Calculated properties

We ran r2SCAN+rVV10 on BiI3-type VBr₃ and found that its volume per atom is 27.3 Å³/atom. We ran r²SCAN on orthorhombic Hg₄SO₄ (Cccm) and found that its volume per atom is 24.4 Å³/atom.